crystal  method  calculated largest energy gap near the Fermi level [eV]  calculated energy separation between the highest filled and lowest empty states [eV]
orthorhombic perovskite ScAlO3  GW (G0W0 from r²SCAN)  7.378  7.378